Computed values

r2SCAN+rVV10 predicts that Cs3Na2CuAs2 [#194] has an E_form of -0.4 eV atom⁻¹. r²SCAN gives PdTi8As4Te8 [R-3m] an E_form of -0.9 eV atom⁻¹. r2SCAN+U gives FeOF [#62] a V/N of 11 Å^3/atom. HSE06 gives Mg24HgZn7O32 [#123] a calculated band gap with SOC of 2.50 eV.